gaseous Ir(acac)2 (name: bis(acetylacetonato)iridium) was studied in binary-encounter-Bethe (BEB) theory on Hartree-Fock orbitals with an ωB97M-V threshold (remark: not checked against measurements; Hartree-Fock's electronic state may differ from DFT's), where its total cross section for ionization by electron impact at 50 eV equals 31.1 Å², its total cross section for ionization by electron impact at 70 eV equals 33.7 Å², its total cross section for ionization by electron impact at 100 eV equals 33.5 Å², its total cross section for ionization by electron impact at 200 eV equals 27.5 Å², its total cross section for ionization by electron impact at 500 eV equals 16.6 Å² and its total cross section for ionization by electron impact at 1000 eV equals 10.2 Å².

Within DFT-r2SCAN, a Zn atom (neighbours O at 1.96, 1.97 and 1.98 Å; H at 1.69 Å; nearest metal Ga at 3.27 Å; 1.69 Å from the defect) at interstitial H (charge -1; as H on metal; nearest metals Zn at 1.7 Å, Zn at 2.1 Å, Ga at 2.5 Å, In at 3.2 Å and Zn at 3.4 Å) in amorphous In-Ga-Zn oxide (In:Ga:Zn = 1:3:2) (remark: not checked against measurements; a learned potential made the glass; usually not the lowest form at this charge; without the cell's charged background, about 0.2 eV higher per unit of positive charge; with the core hole its sign may differ) is found to have an initial-state ΔBE(Zn 1s) vs. the Zn mean in the defect-free film of -0.11 eV and an initial-state zinc 1s core-electron binding energy minus that of the same atom without the defect of 0.01 eV.

A Ga atom (with a share of the trapped electrons; neighbours O at 1.89, 1.90 and 2.03 Å; nearest metal In at 2.71 Å; 2.91 Å from the defect) at an O vacancy holding one H (charge -1; as H on metal; the missing O was bonded to 2 Ga and 1 Zn; nearest metals Zn at 1.7 Å, Ga at 1.7 Å, Ga at 2.9 Å, Ga at 3.5 Å and In at 3.8 Å) in low-density a-InGaZnO4 model with ρ = 4.75 g·cm⁻³ was studied in LAK ΔSCF on r2SCAN geometries (remark: not checked against measurements; a learned potential made the glass; metals trap two of the electrons, and in HSE06 such forms are almost never as stable as charge +1; without the cell's charged background, about 0.2 eV higher per unit of positive charge), where its ΔBE(Ga 2p) relative to the Ga mean in the defect-free film equals -0.66 eV.

a-SiO2 of ordinary density, built by bond switching, containing one interstitial Al atom (in charge state 0, mean value across supercells) was studied in DFT-r2SCAN (remark: the glass is a bond-switching model), where its QTAIM charge of Al at the transition state of migration equals 1.80 e, its total magnetisation at the diffusion saddle point equals 1 μ_B, its distance between Al and the closest neighboring atom in the activated state of migration equals 1.71 angstrom and its strain energy of the glass at the transition state of migration equals 8.29 eV.

MoO2(NH)* → MoO(OH)N* on the Mo/N-terminated β-Mo2N(001) surface was studied in rev-vdW-DF2 (remark: this method missed its lab check), where its Ea from the adsorbed reactant equals 1.75 eV.

the gas-phase reaction Rh(acac)(cod) → Rh(cod) + acac (acac: acetylacetonato, cod: 1,5-cyclooctadiene) was studied in PBE0-D3(BJ) (remark: not checked against measurements), where its DH_298 (bond dissociation enthalpy) equals 410.7 kJ mol⁻¹ and its reaction entropy at a temperature of 298 K and a pressure of 1 bar equals 227 J/(mol K).

the gas-phase dissociative electron attachment e⁻ + Ta(O)Me3 → Ta(O)Me2 + CH3⁻ was studied in r2SCAN-D4//ωB97X-D3(BJ) (remark: not checked against measurements), where its thermochemical threshold at 0 K equals 3.46 eV.

Within RPBE + defect scattering theory, antisite Ca on the Si sublattice in CaSi (space group No. 63) (remark: not checked against measurements) is found to have a Tr(Δρ0)/(3c) (c → 0) of 74.5 μΩ cm per at.%.

Within RPBE on r2SCAN geometries, Li substituting for Ti in Ti5Si3 (space group No. 193) (most favorable crystallographically distinct site, rich conditions limited only by the pure elements or spontaneous vacancies, no other intermetallics or compounds included) (remark: not checked against measurements) is found to have a Li impurity formation energy in the Ti-rich limit, referenced to bulk Li of 1.41 eV and a Li impurity formation energy in the Si-rich limit, referenced to bulk Li of 0.21 eV.

The reaction MoO2Cl2 → MoOCl2* + O* on clean Co(0001) (0.84 nm² periodic slab, gas held at 10 Pa) was studied in transition-state theory on r2SCAN+rVV10 (remark: this method missed its lab check on sticking probabilities; the product can fall back, so it assumes a further step that takes 1 s; the product is barely a minimum; with estimated vibrations), where its log10 of the site-normalized net reaction rate in s⁻¹ at 150 °C, with competing channels neglected equals -8.8, its log10 of the site-normalized net reaction rate in s⁻¹ at 250 °C, with competing channels neglected equals -7.1, its log10 of the site-normalized net reaction rate in s⁻¹ at 350 °C, with competing channels neglected equals -5.9 and its log10 of the site-normalized net reaction rate in s⁻¹ at 450 °C, with competing channels neglected equals -5.1.

Within HSE06-D3(BJ) on r2SCAN+rVV10 geometries, one Xe atom on free-standing monolayer h-BN with a triangular nine-atom hole (six B and three N) whose 9 rim atoms each carry one H (transition-state structure for through-plane transport) is found to have a calculated Eg at Γ (96-atom periodic sheet) of 5.44 eV.

Within r2SCAN+rVV10//rev-vdW-DF2, the elementary step cyclo[CH(O)CHCHCHCHCH]* + O* -> cyclo[CCHCH(O)CHCHCH]* + OH* on the Rh(211) surface (remark: not checked against measurements; the slab's lower magnetic state isn't used) is found to have a ΔEr (each adsorbed species calculated separately) of 0.04 eV.

An O atom (bonded to 2 In, 1 Ga and 1 Zn; to 2 In and 1 Ga without the defect; 2.87 Å from the defect) at an O vacancy holding two H (charge 0; as two H on metals; the missing O was bonded to 3 In and 1 Ga; nearest metals Ga at 1.9 Å, In at 2.3 Å, In at 2.3 Å, In at 2.4 Å and In at 3.5 Å) in amorphous In-Ga-Zn oxide (In:Ga:Zn = 5:1:3) was studied in DFT-r2SCAN (remark: not checked against measurements; a learned potential made the glass; with the core hole its sign may differ), where its initial-state ΔBE(O 1s) vs. the O mean in the defect-free film equals -0.48 eV and its initial-state oxygen 1s core-electron binding energy minus that of the same atom without the defect equals -0.18 eV.

Within r2SCAN on r2SCAN+rVV10 geometries, a C atom (in C10H23MoN3; bonded to 3 H and N) of the adsorbed product of the step O-Mo(NtBu)2(NMe2)* + O → O-Mo(NtBu)2(NMeCH2)* + OH (earlier: Mo(NtBu)2(NMe2)2 binds at O-H and loses NMe2 as HNMe2) on low-cristobalite SiO2 (101) facet terminated by single silanols at 4.9/nm² (coverage 0.61 × 10¹⁴ cm⁻²) (remark: the product may have lower forms) is found to have a ground-state Bader charge of C of 0.33 e, a final-state Bader charge of C, including the core-hole charge of -0.79 e and a change in adsorbate Bader electron population from the ground state to the core-hole state (overestimates electron transfer) of 0.11.

Within ωB97M-V/SMD//B3LYP-D4, neutral aqueous hydrolysis of SiH2(OH)–Ge(SiH3)3 (a cluster mimicking SiGe) at the Si–Ge bond (3 additional explicit water molecules, pure water, direct pathway without an adduct, not the lowest path found) (remark: this method missed its lab check; ωB97M-V's barriers for Ge and SiGe are far above those from measured etch rates) is found to have an activation free energy at 25 °C (largest rise from the reactants or any earlier minimum) of 63.1 kJ mol⁻¹.

anatase-type TiO2 with Ti-site co-doping by 1 Al and 1 Sb per 16 formula units (most stable arrangement identified, unstressed, Pmm2 (No. 25)) was studied in r2SCAN+rVV10 (remark: not checked against measurements), where its avg. bond distance for Ti equals 1.944 angstrom, its effective number of nearest neighbors around Ti equals 5.9, its avg. bond distance for Al equals 1.910 angstrom, its effective number of nearest neighbors around Al equals 6, its avg. bond distance for Sb equals 1.967 angstrom and its effective number of nearest neighbors around Sb equals 6.